Relaxed structures from a DFT study of interstitial Be at the threading edge (a-type) dislocation in GaN (P63mc)

They can include metastable forms and reference structures, such as a clean host or a free molecule. Learned potentials proposed many of the starting structures, and made any amorphous part.

The defect in the perfect supercell (BeGa336N336, charge +1), relaxed in r2SCAN:
673
Lattice="17.5099 -19.2996 0 20.6935 19.2996 0 0 0 10.3674" pbc="T T T"
Ga 17.51 -17.461 0.001
Ga 22.337 -14.715 0.008
Ga 14.329 -11.95 0
Ga 20.692 -11.949 0.001
Ga 15.901 -9.142 0.008
Ga 19.119 -9.142 0.008
Ga 17.511 -6.412 0
Ga 3.218 1.797 0.008
Ga 6.386 1.827 0
Ga 31.817 1.826 -0.001
Ga 34.986 1.797 0.008
Ga 33.377 4.584 0.008
Ga 15.747 -14.805 0.128
Ga 19.273 -14.805 0.128
Ga 17.511 -11.75 0.128
N 17.51 -17.446 1.941
N 11.148 -11.951 1.949
N 14.342 -11.957 1.94
N 20.679 -11.957 1.941
N 23.872 -11.95 1.949
N 9.554 -9.194 1.948
N 12.739 -9.195 1.949
N 22.281 -9.194 1.949
N 25.466 -9.193 1.948
N 7.961 -6.437 1.947
N 11.145 -6.436 1.948
N 20.697 -6.428 1.95
N 23.876 -6.435 1.947
N 27.059 -6.436 1.947
N 30.243 -6.436 1.946
N 6.37 -3.681 1.948
N 9.553 -3.679 1.947
N 12.734 -3.674 1.948
N 15.918 -3.672 1.948
N 19.103 -3.672 1.948
N 22.287 -3.673 1.947
N 25.468 -3.677 1.946
N 28.65 -3.679 1.947
N 31.834 -3.681 1.947
N 1.592 -0.915 1.949
N 4.78 -0.926 1.95
N 7.963 -0.923 1.948
N 11.144 -0.919 1.947
N 14.327 -0.917 1.947
N 17.511 -0.916 1.947
N 20.695 -0.916 1.946
N 23.877 -0.917 1.946
N 27.058 -0.921 1.947
N 30.241 -0.923 1.948
N 33.424 -0.926 1.95
N 36.612 -0.915 1.949
N 9.555 1.837 1.948
N 12.737 1.839 1.947
N 15.919 1.841 1.946
N 19.102 1.841 1.946
N 22.285 1.84 1.946
N 25.467 1.839 1.946
N 28.648 1.837 1.948
N 7.966 4.594 1.95
N 11.147 4.596 1.947
N 14.328 4.597 1.946
N 17.511 4.598 1.945
N 20.693 4.597 1.945
N 23.876 4.597 1.946
N 27.057 4.596 1.947
N 30.238 4.594 1.95
N 9.55 7.351 1.947
N 12.735 7.353 1.946
N 15.919 7.354 1.945
N 19.102 7.354 1.945
N 22.286 7.354 1.945
N 25.469 7.353 1.946
N 28.654 7.352 1.947
N 11.141 10.108 1.946
N 14.326 10.109 1.946
N 17.51 10.11 1.946
N 20.694 10.11 1.946
N 23.878 10.11 1.946
N 27.062 10.108 1.946
N 15.918 12.866 1.946
N 19.102 12.867 1.946
N 22.286 12.867 1.946
N 25.47 12.866 1.946
N 17.51 15.624 1.947
N 20.694 15.626 1.947
N 23.877 15.623 1.947
N 15.898 -14.718 2.016
N 19.122 -14.717 2.016
N 22.294 -14.71 1.957
N 17.51 -11.925 2.016
N 15.918 -9.181 1.957
N 19.102 -9.181 1.957
N 14.324 -6.428 1.95
N 17.51 -6.427 1.952
N 3.193 1.831 1.957
N 6.373 1.834 1.952
N 31.83 1.834 1.952
N 35.011 1.831 1.957
N 33.419 4.589 1.957
Ga 14.281 -15.651 2.632
Ga 20.739 -15.651 2.633
Ga 17.51 -15.638 2.625
Ga 12.726 -12.871 2.59
Ga 15.907 -12.861 2.625
Ga 19.113 -12.861 2.625
Ga 22.295 -12.871 2.59
Ga 11.14 -10.109 2.589
Ga 14.326 -10.101 2.59
Ga 17.511 -10.058 2.633
Ga 20.695 -10.101 2.59
Ga 23.881 -10.108 2.589
Ga 27.063 -10.109 2.586
Ga 9.551 -7.353 2.587
Ga 25.47 -7.352 2.586
Ga 28.652 -7.354 2.585
Ga 12.734 -7.348 2.588
Ga 15.915 -7.331 2.594
Ga 19.106 -7.33 2.594
Ga 22.288 -7.347 2.588
Ga 4.777 -4.599 2.586
Ga 7.962 -4.599 2.586
Ga 11.145 -4.595 2.586
Ga 14.325 -4.585 2.588
Ga 17.511 -4.582 2.589
Ga 20.696 -4.584 2.588
Ga 23.877 -4.593 2.586
Ga 27.059 -4.597 2.586
Ga 30.241 -4.6 2.586
Ga 3.187 -1.844 2.588
Ga 6.376 -1.847 2.588
Ga 9.557 -1.841 2.587
Ga 12.737 -1.834 2.586
Ga 15.92 -1.831 2.586
Ga 19.103 -1.83 2.586
Ga 22.286 -1.833 2.586
Ga 25.466 -1.839 2.585
Ga 28.646 -1.843 2.586
Ga 31.828 -1.847 2.588
Ga 35.016 -1.844 2.588
Ga 1.6 0.912 2.59
Ga 4.793 0.903 2.594
Ga 7.971 0.912 2.589
Ga 11.149 0.919 2.586
Ga 14.33 0.922 2.585
Ga 17.512 0.924 2.585
Ga 20.693 0.923 2.585
Ga 23.874 0.921 2.585
Ga 27.054 0.917 2.586
Ga 30.232 0.911 2.588
Ga 33.41 0.903 2.594
Ga 36.604 0.912 2.59
Ga 6.389 3.668 2.594
Ga 9.563 3.674 2.588
Ga 12.741 3.677 2.586
Ga 15.921 3.679 2.585
Ga 19.102 3.679 2.584
Ga 22.283 3.678 2.585
Ga 25.463 3.676 2.585
Ga 28.641 3.673 2.588
Ga 31.814 3.667 2.594
Ga 7.966 6.432 2.588
Ga 11.147 6.434 2.586
Ga 14.329 6.435 2.585
Ga 17.511 6.435 2.584
Ga 20.693 6.435 2.584
Ga 23.875 6.434 2.585
Ga 27.057 6.433 2.586
Ga 30.238 6.432 2.588
Ga 12.736 9.19 2.585
Ga 15.919 9.191 2.584
Ga 19.102 9.191 2.584
Ga 22.285 9.19 2.584
Ga 25.468 9.19 2.585
Ga 28.65 9.19 2.586
Ga 14.326 11.946 2.585
Ga 17.51 11.946 2.585
Ga 20.693 11.946 2.585
Ga 23.877 11.946 2.585
Ga 27.061 11.946 2.586
Ga 15.916 14.701 2.586
Ga 19.101 14.701 2.586
Ga 22.286 14.701 2.586
Ga 20.694 17.456 2.589
N 12.734 -12.869 4.543
N 22.286 -12.869 4.543
N 11.144 -10.111 4.541
N 14.328 -10.109 4.543
N 20.693 -10.109 4.543
N 23.876 -10.11 4.541
N 27.06 -10.11 4.539
N 9.553 -7.354 4.539
N 12.736 -7.352 4.541
N 22.285 -7.352 4.541
N 25.468 -7.353 4.539
N 28.651 -7.354 4.538
N 15.918 -7.345 4.545
N 19.103 -7.345 4.545
N 4.777 -4.596 4.539
N 7.962 -4.598 4.539
N 11.145 -4.596 4.539
N 14.327 -4.591 4.54
N 17.511 -4.59 4.541
N 20.694 -4.59 4.54
N 23.876 -4.595 4.539
N 27.058 -4.597 4.538
N 30.242 -4.598 4.538
N 3.185 -1.84 4.541
N 6.372 -1.842 4.54
N 9.555 -1.84 4.539
N 12.737 -1.836 4.539
N 15.919 -1.834 4.539
N 19.102 -1.834 4.539
N 22.285 -1.836 4.538
N 25.467 -1.839 4.538
N 28.649 -1.841 4.539
N 31.831 -1.842 4.54
N 35.018 -1.839 4.54
N 1.594 0.917 4.543
N 4.783 0.913 4.545
N 7.965 0.916 4.541
N 11.147 0.919 4.539
N 14.329 0.921 4.538
N 17.511 0.922 4.538
N 20.693 0.922 4.538
N 23.875 0.92 4.538
N 27.057 0.917 4.539
N 30.239 0.915 4.541
N 33.421 0.913 4.545
N 36.61 0.918 4.543
N 6.376 3.672 4.545
N 9.556 3.675 4.54
N 12.738 3.677 4.538
N 15.92 3.678 4.537
N 19.102 3.678 4.537
N 22.284 3.678 4.537
N 25.466 3.676 4.538
N 28.647 3.674 4.54
N 31.828 3.672 4.545
N 7.96 6.432 4.54
N 11.144 6.433 4.539
N 14.327 6.434 4.538
N 17.51 6.435 4.537
N 20.694 6.435 4.537
N 23.877 6.434 4.538
N 27.06 6.433 4.539
N 30.243 6.432 4.54
N 12.734 9.19 4.538
N 15.918 9.191 4.537
N 19.102 9.191 4.537
N 22.286 9.191 4.537
N 25.469 9.19 4.538
N 28.653 9.189 4.539
N 14.326 11.947 4.538
N 17.51 11.948 4.538
N 20.694 11.948 4.538
N 23.878 11.947 4.538
N 27.062 11.946 4.538
N 15.917 14.704 4.538
N 19.102 14.704 4.539
N 22.286 14.704 4.539
N 20.694 17.461 4.541
N 14.311 -15.634 4.566
N 17.51 -15.629 4.565
N 20.71 -15.634 4.567
N 15.915 -12.866 4.565
N 19.105 -12.866 4.565
N 17.511 -10.092 4.567
Ga 17.51 -17.484 5.178
Ga 15.903 -14.715 5.171
Ga 19.118 -14.715 5.171
Ga 22.307 -14.706 5.189
Ga 11.132 -11.946 5.179
Ga 14.308 -11.938 5.178
Ga 17.51 -11.931 5.171
Ga 20.712 -11.938 5.178
Ga 23.888 -11.945 5.179
Ga 9.546 -9.189 5.178
Ga 12.727 -9.184 5.18
Ga 15.909 -9.172 5.189
Ga 19.112 -9.172 5.189
Ga 22.293 -9.183 5.179
Ga 25.474 -9.188 5.178
Ga 7.959 -6.435 5.178
Ga 11.14 -6.431 5.179
Ga 14.322 -6.422 5.18
Ga 17.511 -6.42 5.182
Ga 20.699 -6.422 5.18
Ga 23.881 -6.43 5.178
Ga 27.062 -6.434 5.177
Ga 30.244 -6.436 5.177
Ga 6.37 -3.682 5.178
Ga 9.553 -3.678 5.178
Ga 12.734 -3.671 5.178
Ga 15.918 -3.668 5.179
Ga 19.104 -3.667 5.179
Ga 22.288 -3.67 5.178
Ga 25.469 -3.675 5.177
Ga 28.65 -3.679 5.177
Ga 31.833 -3.683 5.178
Ga 1.595 -0.931 5.179
Ga 4.783 -0.931 5.18
Ga 7.965 -0.924 5.179
Ga 11.146 -0.918 5.178
Ga 14.328 -0.915 5.178
Ga 17.511 -0.913 5.177
Ga 20.694 -0.914 5.177
Ga 23.877 -0.916 5.177
Ga 27.057 -0.921 5.178
Ga 30.238 -0.925 5.179
Ga 33.42 -0.931 5.18
Ga 36.609 -0.931 5.179
Ga 3.195 1.819 5.189
Ga 6.379 1.831 5.182
Ga 9.559 1.836 5.179
Ga 12.739 1.84 5.177
Ga 15.92 1.842 5.177
Ga 19.102 1.842 5.176
Ga 22.284 1.841 5.177
Ga 25.465 1.839 5.177
Ga 28.644 1.835 5.179
Ga 31.824 1.83 5.182
Ga 35.008 1.818 5.189
Ga 7.973 4.594 5.18
Ga 11.15 4.596 5.178
Ga 14.33 4.597 5.177
Ga 17.512 4.598 5.176
Ga 20.693 4.597 5.176
Ga 23.874 4.597 5.177
Ga 27.053 4.595 5.178
Ga 30.231 4.594 5.18
Ga 33.406 4.593 5.188
Ga 9.557 7.353 5.178
Ga 12.738 7.353 5.177
Ga 15.92 7.353 5.176
Ga 19.102 7.353 5.176
Ga 22.284 7.353 5.176
Ga 25.466 7.353 5.177
Ga 28.646 7.353 5.178
Ga 11.145 10.109 5.177
Ga 14.327 10.109 5.176
Ga 17.51 10.108 5.176
Ga 20.693 10.108 5.176
Ga 23.876 10.108 5.177
Ga 27.058 10.109 5.177
Ga 15.918 12.863 5.177
Ga 19.101 12.863 5.177
Ga 22.285 12.863 5.177
Ga 25.469 12.863 5.177
Ga 17.508 15.617 5.178
Ga 20.693 15.616 5.178
Ga 23.879 15.617 5.178
N 17.51 -17.478 7.141
N 15.908 -14.712 7.132
N 19.112 -14.712 7.131
N 22.295 -14.707 7.141
N 11.142 -11.95 7.135
N 14.314 -11.941 7.142
N 17.51 -11.937 7.132
N 20.706 -11.941 7.142
N 23.878 -11.949 7.135
N 9.552 -9.192 7.132
N 12.735 -9.191 7.135
N 15.915 -9.182 7.141
N 19.105 -9.182 7.141
N 22.285 -9.19 7.135
N 25.468 -9.192 7.132
N 7.961 -6.436 7.131
N 11.144 -6.434 7.132
N 14.324 -6.428 7.133
N 17.51 -6.427 7.135
N 20.697 -6.428 7.133
N 23.877 -6.433 7.132
N 27.06 -6.435 7.13
N 30.243 -6.436 7.13
N 6.37 -3.681 7.131
N 9.553 -3.678 7.131
N 12.734 -3.674 7.131
N 15.918 -3.672 7.132
N 19.103 -3.672 7.132
N 22.287 -3.673 7.131
N 25.468 -3.677 7.13
N 28.651 -3.679 7.13
N 31.834 -3.681 7.13
N 1.593 -0.921 7.135
N 4.779 -0.926 7.133
N 7.963 -0.922 7.132
N 11.144 -0.919 7.131
N 14.327 -0.917 7.13
N 17.511 -0.916 7.13
N 20.694 -0.916 7.13
N 23.877 -0.917 7.13
N 27.059 -0.92 7.13
N 30.241 -0.923 7.132
N 33.424 -0.926 7.133
N 36.61 -0.921 7.135
N 3.19 1.829 7.141
N 6.373 1.834 7.135
N 9.555 1.837 7.132
N 12.737 1.839 7.13
N 15.919 1.841 7.13
N 19.102 1.841 7.129
N 22.285 1.84 7.129
N 25.467 1.839 7.13
N 28.648 1.836 7.132
N 31.83 1.834 7.135
N 35.014 1.829 7.141
N 7.966 4.595 7.133
N 11.147 4.596 7.13
N 14.329 4.597 7.13
N 17.511 4.597 7.129
N 20.693 4.597 7.129
N 23.876 4.597 7.129
N 27.057 4.596 7.13
N 30.238 4.594 7.133
N 33.419 4.592 7.141
N 9.552 7.352 7.132
N 12.735 7.353 7.13
N 15.919 7.354 7.129
N 19.102 7.354 7.129
N 22.285 7.354 7.129
N 25.469 7.353 7.13
N 28.652 7.352 7.132
N 11.142 10.108 7.13
N 14.326 10.109 7.13
N 17.51 10.11 7.129
N 20.694 10.11 7.129
N 23.878 10.11 7.13
N 27.062 10.108 7.13
N 15.918 12.865 7.13
N 19.102 12.867 7.13
N 22.286 12.866 7.13
N 25.47 12.865 7.13
N 17.509 15.622 7.132
N 20.694 15.623 7.132
N 23.878 15.622 7.132
Ga 17.51 -15.653 7.688
Ga 15.894 -12.854 7.687
Ga 19.127 -12.853 7.688
Ga 14.303 -15.638 7.763
Ga 20.717 -15.638 7.763
Ga 12.717 -12.873 7.773
Ga 22.304 -12.872 7.773
Ga 11.138 -10.108 7.77
Ga 14.322 -10.093 7.773
Ga 17.511 -10.084 7.763
Ga 20.699 -10.092 7.773
Ga 23.882 -10.107 7.77
Ga 27.064 -10.109 7.77
Ga 9.55 -7.353 7.77
Ga 25.47 -7.351 7.77
Ga 28.652 -7.354 7.769
Ga 12.733 -7.346 7.771
Ga 15.916 -7.332 7.772
Ga 19.105 -7.332 7.772
Ga 22.288 -7.345 7.771
Ga 4.778 -4.599 7.77
Ga 7.962 -4.599 7.77
Ga 11.144 -4.594 7.77
Ga 14.326 -4.585 7.77
Ga 17.511 -4.582 7.771
Ga 20.696 -4.584 7.77
Ga 23.877 -4.592 7.77
Ga 27.059 -4.597 7.769
Ga 30.241 -4.6 7.769
Ga 3.189 -1.846 7.771
Ga 6.375 -1.846 7.77
Ga 9.557 -1.841 7.77
Ga 12.737 -1.834 7.77
Ga 15.92 -1.831 7.77
Ga 19.103 -1.83 7.769
Ga 22.286 -1.833 7.769
Ga 25.466 -1.838 7.769
Ga 28.646 -1.843 7.769
Ga 31.828 -1.847 7.77
Ga 35.014 -1.846 7.771
Ga 1.605 0.904 7.773
Ga 4.792 0.905 7.772
Ga 7.971 0.913 7.771
Ga 11.15 0.919 7.77
Ga 14.33 0.922 7.769
Ga 17.512 0.924 7.769
Ga 20.693 0.923 7.769
Ga 23.874 0.921 7.769
Ga 27.054 0.917 7.769
Ga 30.232 0.912 7.771
Ga 33.411 0.904 7.772
Ga 36.599 0.905 7.773
Ga 6.388 3.668 7.772
Ga 9.562 3.674 7.77
Ga 12.741 3.677 7.769
Ga 15.921 3.679 7.768
Ga 19.102 3.679 7.768
Ga 22.283 3.678 7.768
Ga 25.463 3.676 7.769
Ga 28.641 3.673 7.77
Ga 31.816 3.667 7.772
Ga 7.968 6.432 7.771
Ga 11.148 6.433 7.769
Ga 14.329 6.435 7.768
Ga 17.511 6.435 7.768
Ga 20.693 6.435 7.768
Ga 23.875 6.434 7.768
Ga 27.056 6.433 7.769
Ga 30.236 6.431 7.771
Ga 12.736 9.19 7.769
Ga 15.919 9.19 7.768
Ga 19.102 9.19 7.768
Ga 22.285 9.19 7.768
Ga 25.467 9.19 7.769
Ga 28.65 9.19 7.77
Ga 14.326 11.946 7.769
Ga 17.51 11.946 7.769
Ga 20.693 11.945 7.769
Ga 23.877 11.945 7.769
Ga 27.061 11.946 7.769
Ga 15.916 14.7 7.769
Ga 19.101 14.7 7.769
Ga 22.286 14.7 7.769
Ga 20.694 17.454 7.77
Be 17.509 -13.786 9.496
N 14.268 -15.658 9.723
N 20.751 -15.658 9.723
N 17.51 -15.45 9.717
N 16.07 -12.955 9.718
N 18.951 -12.955 9.718
N 12.763 -12.879 9.729
N 22.257 -12.878 9.728
N 11.151 -10.115 9.724
N 14.351 -10.13 9.729
N 20.67 -10.129 9.729
N 23.869 -10.115 9.724
N 27.057 -10.111 9.723
N 17.51 -10.044 9.723
N 9.555 -7.357 9.723
N 12.742 -7.36 9.725
N 22.279 -7.36 9.725
N 25.465 -7.356 9.723
N 28.65 -7.355 9.722
N 15.915 -7.331 9.725
N 19.106 -7.331 9.725
N 4.775 -4.594 9.723
N 7.963 -4.6 9.723
N 11.147 -4.599 9.723
N 14.326 -4.588 9.723
N 17.511 -4.585 9.724
N 20.696 -4.587 9.723
N 23.874 -4.598 9.723
N 27.057 -4.598 9.722
N 30.241 -4.599 9.722
N 3.182 -1.831 9.725
N 6.375 -1.846 9.723
N 9.556 -1.842 9.723
N 12.737 -1.836 9.722
N 15.919 -1.833 9.722
N 19.103 -1.833 9.722
N 22.285 -1.835 9.722
N 25.466 -1.84 9.722
N 28.647 -1.842 9.722
N 31.829 -1.845 9.723
N 35.022 -1.831 9.725
N 1.588 0.948 9.728
N 4.793 0.903 9.725
N 7.969 0.913 9.724
N 11.148 0.919 9.723
N 14.329 0.921 9.722
N 17.511 0.923 9.722
N 20.693 0.922 9.721
N 23.875 0.92 9.722
N 27.055 0.916 9.722
N 30.235 0.913 9.724
N 33.41 0.903 9.725
N 36.616 0.948 9.728
N 6.389 3.667 9.725
N 9.56 3.674 9.723
N 12.739 3.677 9.722
N 15.92 3.678 9.721
N 19.102 3.679 9.721
N 22.284 3.678 9.721
N 25.465 3.676 9.722
N 28.643 3.673 9.723
N 31.815 3.667 9.725
N 7.951 6.431 9.725
N 11.141 6.434 9.723
N 14.326 6.435 9.721
N 17.51 6.435 9.721
N 20.694 6.435 9.721
N 23.878 6.435 9.721
N 27.063 6.433 9.723
N 30.253 6.431 9.725
N 12.733 9.191 9.722
N 15.918 9.192 9.721
N 19.102 9.192 9.721
N 22.286 9.192 9.721
N 25.47 9.191 9.722
N 28.656 9.189 9.723
N 14.326 11.948 9.722
N 17.51 11.949 9.722
N 20.694 11.949 9.722
N 23.878 11.948 9.722
N 27.062 11.947 9.722
N 15.919 14.706 9.723
N 19.102 14.707 9.723
N 22.285 14.707 9.723
N 20.694 17.469 9.724
Ga 11.142 -11.947 10.365
Ga 23.878 -11.946 10.365
Ga 9.55 -9.192 10.362
Ga 12.733 -9.193 10.365
Ga 22.288 -9.192 10.365
Ga 25.47 -9.19 10.362
Ga 7.96 -6.437 10.362
Ga 11.143 -6.435 10.362
Ga 14.319 -6.416 10.365
Ga 20.702 -6.415 10.365
Ga 23.878 -6.433 10.362
Ga 27.06 -6.435 10.361
Ga 30.243 -6.437 10.361
Ga 6.372 -3.685 10.362
Ga 9.554 -3.68 10.362
Ga 12.733 -3.67 10.362
Ga 15.918 -3.666 10.363
Ga 19.104 -3.665 10.363
Ga 22.289 -3.668 10.362
Ga 25.468 -3.677 10.361
Ga 28.649 -3.681 10.361
Ga 31.831 -3.685 10.362
Ga 1.59 -0.922 10.365
Ga 4.787 -0.937 10.365
Ga 7.967 -0.926 10.363
Ga 11.146 -0.918 10.362
Ga 14.328 -0.914 10.361
Ga 17.511 -0.912 10.361
Ga 20.695 -0.913 10.361
Ga 23.877 -0.916 10.361
Ga 27.056 -0.922 10.361
Ga 30.236 -0.927 10.363
Ga 33.416 -0.937 10.365
Ga 36.613 -0.922 10.365
Ga 9.561 1.836 10.363
Ga 12.74 1.84 10.361
Ga 15.921 1.842 10.36
Ga 19.103 1.842 10.36
Ga 22.284 1.841 10.36
Ga 25.464 1.839 10.361
Ga 28.642 1.834 10.363
Ga 7.98 4.593 10.365
Ga 11.152 4.596 10.362
Ga 14.331 4.598 10.36
Ga 17.512 4.598 10.36
Ga 20.693 4.598 10.36
Ga 23.873 4.597 10.36
Ga 27.051 4.595 10.362
Ga 30.223 4.593 10.365
Ga 9.553 7.353 10.362
Ga 12.736 7.353 10.361
Ga 15.919 7.354 10.36
Ga 19.102 7.354 10.36
Ga 22.285 7.353 10.36
Ga 25.467 7.353 10.361
Ga 28.651 7.353 10.362
Ga 11.143 10.108 10.361
Ga 14.327 10.109 10.36
Ga 17.51 10.109 10.36
Ga 20.693 10.109 10.36
Ga 23.876 10.109 10.36
Ga 27.06 10.109 10.361
Ga 15.918 12.864 10.36
Ga 19.102 12.865 10.361
Ga 22.285 12.865 10.361
Ga 25.469 12.864 10.361
Ga 17.51 15.62 10.362
Ga 20.693 15.62 10.362
Ga 23.877 15.621 10.362
